Calculated properties

Task: estimate the PBEsol on HSE06 geometries result for Hf on Ge's site next to Si on Ge's site in alpha-quartz GeO2 in P3121 (charge +1, spin 1/2, about C1 symmetry, nucleus: Ge with 4 O at 1.73 to 1.76 Å, 3.48 Å from the atom with the most spin) (remark: HSE06, which gave the structure, may spread the hole too far).
Answer: ⁷³Ge NQCC (eQV_zz/h) -22.6 MHz and site spin magnetisation (Voronoi-cell integration) -0.001 electrons